r2SCAN run on Au2TiGa (Fm-3m, no. 225) finished: energy of formation = -0.3 eV/atom
r²SCAN+rVV10 run on NdSb2 (Cmce, no. 64) finished: elastic constant (C44) = 30.4 GPa, elastic constant (C55) = 22.7 GPa, elastic constant (C66) = 25.8 GPa
r²SCAN+rVV10 run on C6H16Br4Cu2N2 (P2_1/c, no. 14) finished: field gradient Vzz (N) = -1.76 ×10²¹ V/m², field gradient's asymmetry (N) = 0.86, quadrupole coupling size (N) = 0.869 MHz, highest NQR line (N) = 0.838 MHz, field gradient Vzz (Cu) = 1.61 ×10²¹ V/m², field gradient's asymmetry (Cu) = 0.68
r²SCAN shifted to the HSE06 gap run on K4MgH6 (P4/mnc) finished: onset of direct absorption at 1 per μm = 4.08 eV, calculated onset above band gap = 0.68 eV, onset of direct absorption at 10 per μm = 4.84 eV, direct absorption at 589 nm = 0.00 per μm, efficiency of an ideal solar cell 0.5 μm thick by direct absorption = 0.1 %
r²SCAN+U run on KCrAs2O7 (P-1, no. 2) finished: energy of formation = -1.8 eV/atom
r2SCAN run on Ca3Au4In2Ga2 (P-3m1) finished: energy of formation = -0.7 eV/atom
r2SCAN run on Cs2Pt(CN)4Br2 (C2/c, no. 15) finished: distance to the next valence band = 0.00 eV
r2SCAN run on Na3Eu3AlP4 (P6_3mc, no. 186) finished: site moments (Eu) = 6.84 μB
r2SCAN run on Pd9Au2Zn (P4/mmm, no. 123) finished: colour CIELAB (L*) = 84, colour CIELAB (a*) = 1, colour CIELAB (b*) = 4, colour CIELAB (C*) = 4
r2SCAN run on LaTa2O6 (C2/m, no. 12) finished: bulk modulus = 141 GPa
r2SCAN run on CuSbSe (Pnma, no. 62) finished: elastic constant (C11) = 103 GPa, elastic constant (C12) = 27.1 GPa, elastic constant (C13) = 47.3 GPa, elastic constant (C22) = 97.5 GPa, elastic constant (C23) = 46.0 GPa, elastic constant (C33) = 80.2 GPa
r2SCAN run on Mg2Pt4Cu2B (I4/mmm, no. 139) finished: states at the Fermi level per eV per atom of its element (Pt 5d) = 0.16, states at the Fermi level per eV per atom of its element (Cu 3d) = 0.10, states at the Fermi level per eV per atom of its element (B 2p) = 0.26